Computed values

We ran HSE06 on BaKAuF6 (space group C2) (remark: without LO-TO splitting) and found that its top zone-centre optical mode is 642 1/cm.
We ran rVV10 on triclinic MoN2F4 (space group P-1) (under uniaxial strain of +0.8% in the [100] direction) (remark: without LO-TO splitting) and found that its top zone-centre optical mode is 2320 1/cm.
When trigonal SrMg5Bi4 (space group P-3m1) is calculated with r2SCAN (remark: without LO-TO splitting), the top zone-centre optical mode is 237 1/cm.
We ran PBEsol on Hf3NbBi2P2 (space group P3m1) (on the lattice of Hf3ZrBi2P2) (remark: without LO-TO splitting) and found that its top zone-centre optical mode is 393 1/cm.
We ran PBEsol on rhombohedral ordered Cd0.25Zn0.75Te (space group R3m) (+4.5% [11-20] uniaxial strain, lateral dimensions fixed) (remark: without LO-TO splitting) and found that its top zone-centre optical mode is 185 1/cm.
We ran r2SCAN+D4 on orthorhombic Ga2Al3P4As (space group Imm2) (remark: without LO-TO splitting) and found that its top zone-centre optical mode is 472 1/cm.
When Ba2ZnSeO6 (space group Fm-3m) is calculated with PBEsol (remark: without LO-TO splitting), the top zone-centre optical mode is 613 1/cm.
When orthorhombic Cu3TaS2Te2 (space group Cmm2) is calculated with r2SCAN (remark: without LO-TO splitting), the top zone-centre optical mode is 409 1/cm.
We ran PET-OMAD-S (machine-learned potential) on tetragonal Si3CGe2 (space group I-4m2) (under uniaxial strain of -2.4% in the [110] direction) (remark: without LO-TO splitting) and found that its top zone-centre optical mode is 581 1/cm.
We ran rev-vdW-DF2 on GaSb2BAs4 (space group P3m1) (remark: without LO-TO splitting) and found that its top zone-centre optical mode is 536 1/cm.
When cubic Fe3Zn (space group Pm-3m) is calculated with MACE-MPA-0 (machine-learned potential) (remark: without LO-TO splitting), the top zone-centre optical mode is 231 1/cm.
When rhombohedral HgGa4Sb4Te (space group R3m) is calculated with r2SCAN (remark: without LO-TO splitting), the top zone-centre optical mode is 222 1/cm.
We ran PBEsol on tetragonal BaInGa3 (space group I-4m2) (remark: without LO-TO splitting) and found that its top zone-centre optical mode is 209 1/cm.
We ran PET-OMAD-S (machine-learned potential) on MnP-type PdSi (-3% (001) biaxial strain, out-of-plane dimension fixed) (remark: without LO-TO splitting) and found that its top zone-centre optical mode is 414 1/cm.
We ran PBEsol on RbKHgTe (space group F-43m) (remark: without LO-TO splitting) and found that its top zone-centre optical mode is 103 1/cm.
When tetragonal Ga7NSb6 (space group I-4m2) (using the Ga7NAs6 cell parameters) is calculated with r2SCAN (remark: without LO-TO splitting), the top zone-centre optical mode is 388 1/cm.